Computed values

compound	symmetry	case	expt.	theory	remark	result
Sc5Ga2Sb2	Cmce	-	-	r2SCAN	-	Sc 3d electron count per atom (filled states) 1.8; E$_{F}$-referenced center of mass of the occupied Sc 3d partial DOS -1.89 eV; Ga 4s electron count per atom (filled states) 1.2; E$_{F}$-referenced center of mass of the occupied Ga 4s partial DOS -6.56 eV; Ga 4p electron count per atom (filled states) 2.8; E$_{F}$-referenced center of mass of the occupied Ga 4p partial DOS -2.03 eV
GeNF	Cmc2$_{1}$, #36	-	-	r2SCAN + SOC	-	energy separation of the spin-split valence bands 0.00 meV; conduction band spin-splitting energy 0.00 meV
Ag$_{2}$SeBr$_{8}$	P-1, #2	-	-	r2SCAN + SOC	-	energy separation of the spin-split valence bands 0.00 meV; α (VB spin splitting) 0.00 eV Å; conduction band spin-splitting energy 0.00 meV; spin-splitting strength α in the conduction band 0.00 eV Å
RbK₃Ag₂As₂	Pm	-	-	r2SCAN+rVV10	-	heat of formation -0.48 eV atom⁻¹
NiTe2O5	Pnma	-	-	r2SCAN+U	-	average electron effective mass 1.80 m_e
C$_{4}$HN$_{7}$O$_{3}$	P2$_{1}$/c, #14	-	-	r2SCAN+rVV10	-	C 2p electron count per atom (filled states) 2.0; centre of gravity of the occupied C 2p states with respect to the top of the valence band -5.48 eV; H 1s electron count per atom (filled states) 0.3; centre of gravity of the occupied H 1s states with respect to the top of the valence band -7.94 eV; O 2p electron count per atom (filled states) 4.1; centre of gravity of the occupied O 2p states with respect to the top of the valence band -4.90 eV
KNiPaS$_{3}$	Cmcm, #63	-	-	r2SCAN	-	average QTAIM atomic volume of K 20.8 Å3; average QTAIM atomic volume of Ni 13.2 Å3; average QTAIM atomic volume of Pa 18.7 Å3; average QTAIM atomic volume of S 28.2 Å3
Tl$_{2}$PtU$_{3}$O$_{12}$	R-3m, #166	-	-	r2SCAN	-	shortest Pt–O bond length 1.98 Å; shortest U–O bond length 2.00 Å; shortest Tl–O bond length 3.03 Å
CrTiBr$_{6}$	C2/c, #15	-	-	r2SCAN+U+rVV10	-	electron m* at 12° relative to [101] 3.1 m_e; electron m* (∥ b) 6.2 m_e; electron m* at 23° relative to [10−1] 14 m_e
SrPt$_{2}$SbAs	P4/nmm, #129	121Sb Mössbauer spectrum	-	r2SCAN	-	Sb Mössbauer shift δ (w.r.t. InSb) 1.56 mm/s; signed quadrupole coupling constant (QCC) of Sb -1.12 mm/s; electric field gradient V$_{zz}$ at Sb 2.55 ×10²¹ V/m²; (V$_{xx}$ − V$_{yy}$)/V$_{zz}$ at the Sb site 0.00
SrLa2Te4	Cmcm	-	-	r2SCAN+rVV10	-	shortest La–Te bond length 3.13 Å; shortest Sr–Te bond length 3.27 Å
Sc3Mg2Zr	P4/mmm	-	-	r2SCAN	-	average net Bader charge per Sc atom 0.90 e; average net Bader charge per Mg atom -0.66 e; average net Bader charge per Zr atom -1.37 e
BaCa2Ga2Al3	P63/mmc	-	-	r2SCAN	-	shortest Ga–Al bond length 2.66 Å; shortest Ca–Ga bond length 3.17 Å; shortest Ba–Ga bond length 3.57 Å
high-temperature clinoenstatite (MgSiO$_{3}$)	-	-	MgSiO3 (enstatite, Pbca): band gap = 8.8 eV (300 K, normal-incidence specular reflectance)	GW (G0W0 from r2SCAN)	-	computed minimum direct band gap 8.42 eV; Z(VBM) 0.81; quasiparticle renormalization factor Z at the CBM 0.87
Cs$_{2}$LiRhBr$_{6}$	P-3m1, #164	-	-	r2SCAN+rVV10	-	energy spacing of the two uppermost valence bands 0.00 eV
Hf$_{3}$Ni$_{8}$Ga	R3m, #160	-	-	r2SCAN	-	net spin moment with SOC 0.39 μB per formula unit
TbP$_{5}$O$_{14}$	P2$_{1}$/c, #14	-	-	HSE06	4f levels left out	computed minimum direct band gap 7.53 eV
Ba3Lu4O9	R32	-	-	r2SCAN	-	Pugh's ratio B/G 2.02; longitudinal speed of sound 4.92 km s⁻¹; S-wave velocity V$_{S}$ 2.69 km s⁻¹; average sound velocity 3.00 km s⁻¹; Debye characteristic temperature 353 K; minimum lattice thermal conductivity 0.90 W/m-K
TaVMn$_{4}$	F-43m, #216	-	-	r2SCAN	-	mean V spin magnetic moment including the spin polarization it induces 1.98 μ_B; mean Mn spin magnetic moment including the spin polarization it induces 2.26 μ_B
Zr$_{2}$RhAu	Amm2, #38	-	-	r2SCAN	-	real part of the relative permittivity at 633 nm -0.15; imaginary relative permittivity (2nk) at 633 nm 19
FeSnWO$_{6}$	C2/c, #15	-	-	r2SCAN+U	-	elastic constant C$_{11}$ 348 GPa; elastic constant C$_{12}$ 139 GPa; elastic constant C$_{13}$ 153 GPa; elastic constant C$_{22}$ 269 GPa; elastic constant C$_{23}$ 142 GPa; elastic constant C$_{33}$ 274 GPa
LaFeBN	P4/nmm, #129	-	-	r2SCAN	-	shear modulus μ 69.6 GPa; Young's modulus of elasticity 179 GPa; Poisson ratio 0.29; crystallographic density D$_{x}$ 6.82 g/cc; bulk modulus −V(∂P/∂V) 140 GPa; universal anisotropy index (5G_V/G$_{R}$ + K$_{V}$/K$_{R}$ − 6) 1.6
GaIBr	P1, #1	-	-	r2SCAN+rVV10	-	effective hole mass along a direction 25° from the a axis 0.61 m_e; hole effective mass along a direction 18° from [10−1] 2.1 m_e; effective hole mass at 24 degrees from the direction perpendicular to the a–c plane 3.0 m_e
Zr$_{4}$Co$_{2}$In$_{4}$Sn	P2/m, #10	-	-	r2SCAN	-	elastic constant C$_{46}$ 1.7 GPa
Cu3Ag	P21/m	-	-	r2SCAN	-	atomic volume 13.0 Å³ per atom
Er$_{3}$Co$_{2}$Ge$_{4}$	C2/m, #12	-	-	r2SCAN	-	elastic constant C$_{44}$ 56.0 GPa; elastic constant C$_{55}$ 53.7 GPa; elastic constant C$_{66}$ 82.8 GPa; elastic constant C$_{15}$ 6.8 GPa; elastic constant C$_{25}$ 11.2 GPa; elastic constant C$_{35}$ -18.4 GPa
BeH$_{2}$Br$_{2}$	C2/c, #15	-	-	r2SCAN + SOC	-	energy separation of the spin-split valence bands 0.00 meV; α (VB spin splitting) 0.00 eV Å; conduction band spin-splitting energy 0.00 meV; spin-splitting strength α in the conduction band 0.00 eV Å
Ba$_{2}$ZnAmO$_{6}$	Fm-3m, #225	-	-	r2SCAN	-	atomic volume 14.5 Å³ per atom
Cr$_{4}$ZnC$_{2}$As	P-6m2, #187	-	-	r2SCAN	metallic, and in good metals electrons carry most of the heat	Pugh's ratio B/G 1.74; longitudinal speed of sound 6.05 km s⁻¹; S-wave velocity V$_{S}$ 3.45 km s⁻¹; average sound velocity 3.83 km s⁻¹; Debye characteristic temperature 498 K; minimum lattice thermal conductivity 1.4 W/m-K
SrCuScTe$_{3}$	Cmcm, #63	-	-	r2SCAN+rVV10	-	bulk modulus B 47 GPa
LaSnSb$_{2}$	C222$_{1}$, #20	-	-	r2SCAN+rVV10	-	Sb 5s electron count per atom (filled states) 1.6; E$_{F}$-referenced center of mass of the occupied Sb 5s partial DOS -9.21 eV; Sb 5p electron count per atom (filled states) 3.3; E$_{F}$-referenced center of mass of the occupied Sb 5p partial DOS -2.59 eV
TlFeBr$_{4}$	I4$_{1}$/amd, #141	-	-	r2SCAN+U+rVV10 shifted to the HSE06 gap	-	static refractive index n(0) 1.98; high-frequency relative permittivity 3.92; optical constant n at 589 nm 2.13; long-wavelength Δn 0.071; birefringence (λ = 589 nm) 0.103; Abbe coefficient 5.9